## fluorite hafnium(IV) oxide
DFT (r2SCAN) results
remark: doubtful
heat of formation: -3.85 eV per atom
observed: HfO2 (phase not stated): formation enthalpy -1113.7 kJ/mol

## Li3La (space group P4/mmm)
PET-OMat-S (machine-learned potential) results
heat of formation: 0.26 eV per atom

## ThRu2Si2 (space group I4/mmm)
DFT (r2SCAN) results
heat of formation: -1.00 eV per atom

## MnVAs2 (space group P-3m1)
SevenNet-0 (machine-learned potential) results
heat of formation: -0.35 eV per atom

## Ba2PbHf3O9 (space group P4/mmm)
SevenNet-0 (machine-learned potential) results
heat of formation: -3.14 eV per atom

## AlB3N4 (space group Imm2)
DFT-LDA results
remark: doubtful: it includes the strain energy of another functional's geometry
heat of formation: -1.28 eV per atom

## PbSnCl6 (space group R3)
PET-OMat-S+D3(BJ) (machine-learned potential) results
heat of formation: -1.33 eV per atom

## titanium monosulphide (TiS) (space group P-6m2)
MACE-MPA-0 (machine-learned potential) results
heat of formation: -1.44 eV per atom
observed: TiS (P63/mmc): formation enthalpy -65 kcal/mol (298 K)

## Cr2AlNbSe6 (space group R3)
LAK results
remark: doubtful: it includes the strain energy of another functional's geometry
heat of formation: -0.70 eV per atom

## Co3Pt3Ni2 (space group R3m)
MACE-MPA-0 (machine-learned potential) results
heat of formation: 0.02 eV per atom

## GeSb2SeTe3 (space group R3m)
PET-MAD-S 1.6 (machine-learned potential) results
remark: doubtful: it includes the strain energy of another functional's geometry
heat of formation: -0.12 eV per atom

## AgLiZnS2 (space group I-4m2)
DFT (PBEsol) results
heat of formation: -0.47 eV per atom